First-principles data

With r²SCAN, we obtain for Cd₃Hg₂SeTe₄ (100) (space group I4̄m2) (slab thickness = 7.0 Å) an electron affinity (EA) of 4.09 eV.
Calculations on a (001) film of Na3PS4 (about 14 Å thick (on the ordered crystal's own axes), with Te for the outermost S) with PBEsol yield an electron affinity (EA) of 3.98 eV.
Calculations on InGa₃As₃Sb (010) (space group Cm) (slab thickness = 10.4 Å) with TPSS yield an electron affinity (EA) of 4.12 eV.
With rev-vdW-DF2, we obtain for a 2D form of Sn₂BiSb₃Te₈ (space group Pm) (number of layers: 2) an electron affinity (EA) of 4.53 eV.
With rVV10, we obtain for a 2D form of thorium tritelluride (space group P2₁/m) (1 monolayer) an electron affinity (EA) of 5.01 eV.
Calculations on lithium gallium disulfide (110) (space group I4̄2d) (slab thickness = 6.0 Å) with PBE yield an electron affinity (EA) of 3.47 eV.
With PBE+D3(BJ), we obtain for a 2D form of anhydrous lithium hydroxide (space group P4/nmm) (number of layers: 5) an electron affinity (EA) of 1.04 eV.
Calculations on chalcopyrite copper indium selenide (110) (space group I4̄2d) (slab thickness = 10.2 Å) with PBE yield an electron affinity (EA) of 4.17 eV. In experiments on CuInSe2 (I-42d), the electron affinity is 4.6 eV.